First-principles data

* clean Ru(0001) compared with amorphous SiO2 with an OH density of 4.1 nm⁻², initial uptake of bis(ethylcyclopentadienyl)ruthenium after the inhibitor butanoic acid (100 Pa; a layer with a one-molecule gap in each cell wherever it stays), precursor partial pressure 10 Pa: transition-state theory on r2SCAN+rVV10 (no better than guessing on published processes) (remark: this method missed its lab check on sticking probabilities; first steps on ideal surfaces, not a film's selectivity; one patch of a glass that a learned potential made; the slab has a lower form; this approach missed its lab check on selectivity; uptake on Ru(0001) is rough; uptake on SiO2 is rough) log10 of the uptake rate on Ru(0001) over that on SiO2 (150 °C) 1.2, log10 of the uptake rate on Ru(0001) over that on SiO2 (250 °C) 1.2